DFT results

Formula & Symmetry & Case & Method & Result & measured \\
\hline
BeAl36F37 & P3 & no spin & r²SCAN & theoretical density 2.93 g cm⁻³; cohesive energy E$_c$ 4.78 eV/atom; D(E$_F$) 0.115 per eV per atom & - \\
Ga$_{27}$As$_{25}$N$_2$ & P1 & - & r²SCAN & theoretical density 5.37 g cm⁻³; energy relative to competing phases 58 meV atom⁻¹; cohesive energy E$_c$ 3.34 eV/atom & - \\
Cu2O & Pn-3m & - & r²SCAN & theoretical density 6.21 g cm⁻³; cohesive energy E$_c$ 4.03 eV/atom & density = 6 g/cm³ (293 to 298 K), cohesive energy = 1094.4 kJ/mol (298.15 K, atomisation enthalpy at 298 K) \\
ZrFeSi & Pnma & - & r²SCAN & theoretical density 6.29 g cm⁻³; energy relative to competing phases -41 meV atom⁻¹; cohesive energy E$_c$ 5.71 eV/atom; D(E$_F$) 0.25 per eV per atom & - \\
BaMg$_2$In$_2$N$_4$ & C2/m & - & r²SCAN & theoretical density 5.63 g cm⁻³; energy relative to competing phases 86 meV atom⁻¹; cohesive energy E$_c$ 3.79 eV/atom & - \\
Cu$_2$NbO$_4$F & Cmc2$_1$ & - & r²SCAN & theoretical density 5.12 g cm⁻³; energy relative to competing phases 94 meV atom⁻¹; cohesive energy E$_c$ 5.15 eV/atom & - \\
Cu3Fe2W2O12 & Pn-3 & - & r2SCAN+U & theoretical density 7.04 g cm⁻³; energy relative to competing phases 23 meV atom⁻¹ & - \\
CaNi$_5$N$_4$ & R-3m & - & r²SCAN & theoretical density 6.04 g cm⁻³; energy relative to competing phases 245 meV atom⁻¹; cohesive energy E$_c$ 4.44 eV/atom; D(E$_F$) 0.58 per eV per atom & - \\
NbOF & R-3 & - & r²SCAN & theoretical density 5.48 g cm⁻³; energy relative to competing phases 75 meV atom⁻¹; cohesive energy E$_c$ 6.16 eV/atom; D(E$_F$) 0.14 per eV per atom & - \\
V$_3$Mn$_2$Fe & P-3m1 & - & r²SCAN & theoretical density 6.63 g cm⁻³; cohesive energy E$_c$ 4.37 eV/atom; D(E$_F$) 0.509 per eV per atom & - \\
Li$_2$CaF$_4$ & I422 & - & r2SCAN+rVV10 & theoretical density 2.85 g cm⁻³; energy relative to competing phases 160 meV atom⁻¹; cohesive energy E$_c$ 4.79 eV/atom & - \\
Ag$_2$MnV$_3$Se$_2$S$_6$ & R3m & - & r2SCAN+rVV10 & theoretical density 4.79 g cm⁻³; energy relative to competing phases 57 meV atom⁻¹; cohesive energy E$_c$ 4.27 eV/atom; D(E$_F$) 0.39 per eV per atom & - \\
DyFeC & P4$_2$/mmc & - & r²SCAN & theoretical density 8.05 g cm⁻³; energy relative to competing phases 24 meV atom⁻¹; D(E$_F$) 0.10 per eV per atom & - \\
NdBiPtO$_6$ & P321 & spin-restricted & r2SCAN+rVV10 & theoretical density 8.68 g cm⁻³ & - \\
Sr$_2$TeO$_5$ & P2$_1$/c & - & r²SCAN & theoretical density 5.31 g cm⁻³; energy relative to competing phases -8 meV atom⁻¹; cohesive energy E$_c$ 4.85 eV/atom & - \\
Sc5C3As & Cmcm & - & r²SCAN & theoretical density 4.01 g cm⁻³; energy relative to competing phases 12 meV atom⁻¹; cohesive energy E$_c$ 5.95 eV/atom; D(E$_F$) 0.05 per eV per atom & - \\
Zn$_2$Ga$_3$Ge$_5$ & I4/mmm & - & r²SCAN & theoretical density 5.80 g cm⁻³; energy relative to competing phases 242 meV atom⁻¹; cohesive energy E$_c$ 2.84 eV/atom; D(E$_F$) 0.32 per eV per atom & - \\
SnV2O5 & C2/c & - & r2SCAN+U & theoretical density 5.75 g cm⁻³; energy relative to competing phases 28 meV atom⁻¹ & - \\
SrGa$_2$BiAs & C2/m & - & r2SCAN+rVV10 & theoretical density 6.20 g cm⁻³; energy relative to competing phases 52 meV atom⁻¹; cohesive energy E$_c$ 3.30 eV/atom; D(E$_F$) 0.01 per eV per atom & - \\
B$_2$CO$_5$ & Cmc2$_1$ & - & r²SCAN & theoretical density 3.22 g cm⁻³; energy relative to competing phases 216 meV atom⁻¹; cohesive energy E$_c$ 6.16 eV/atom & - \\
Ga$_2$TiS$_5$ & Pnma & - & r2SCAN+rVV10 & theoretical density 3.44 g cm⁻³; energy relative to competing phases 46 meV atom⁻¹; cohesive energy E$_c$ 4.33 eV/atom & - \\
Zn2MnSnO6 & C2 & - & r2SCAN+U+rVV10 & theoretical density 5.93 g cm⁻³; energy relative to competing phases 61 meV atom⁻¹ & - \\
Y7B3 & Pmmm & - & r²SCAN & theoretical density 4.56 g cm⁻³; energy relative to competing phases 58 meV atom⁻¹; cohesive energy E$_c$ 4.97 eV/atom; D(E$_F$) 0.78 per eV per atom & - \\
YNbF$_6$ & P312 & - & r²SCAN & theoretical density 3.56 g cm⁻³; energy relative to competing phases 100 meV atom⁻¹; cohesive energy E$_c$ 5.68 eV/atom & - \\
marcasite-type OsTe$_2$ & - & - & r²SCAN & theoretical density 10.61 g cm⁻³; energy relative to competing phases -146 meV atom⁻¹; cohesive energy E$_c$ 4.37 eV/atom & - \\
Ba$_2$Al$_2$Se$_5$ & Aea2 & - & r²SCAN & theoretical density 4.30 g cm⁻³; energy relative to competing phases 65 meV atom⁻¹; cohesive energy E$_c$ 4.31 eV/atom & - \\
WB$_6$ & C2/m & - & r²SCAN & theoretical density 6.99 g cm⁻³; energy relative to competing phases 106 meV atom⁻¹; cohesive energy E$_c$ 6.52 eV/atom; D(E$_F$) 0.10 per eV per atom & - \\
Y2Mn2Te5 & R-3m & - & r2SCAN+rVV10 & theoretical density 5.24 g cm⁻³; energy relative to competing phases 54 meV atom⁻¹; cohesive energy E$_c$ 4.26 eV/atom & - \\
Ti$_2$MoN$_4$ & Cm & - & r²SCAN & theoretical density 5.82 g cm⁻³; cohesive energy E$_c$ 6.19 eV/atom; D(E$_F$) 0.22 per eV per atom & - \\
Ti$_4$Cr$_2$Sn$_2$Ge$_3$ & Ibam & - & r²SCAN & theoretical density 6.78 g cm⁻³; energy relative to competing phases 87 meV atom⁻¹; cohesive energy E$_c$ 4.37 eV/atom; D(E$_F$) 0.52 per eV per atom & - \\
MnVBO$_4$ & Pnma & - & r2SCAN+U & theoretical density 4.49 g cm⁻³ & - \\
LiNd$_2$OsO$_6$ & P2$_1$/c & - & HSE06 & theoretical density 7.97 g cm⁻³; energy relative to competing phases -34 meV atom⁻¹ & - \\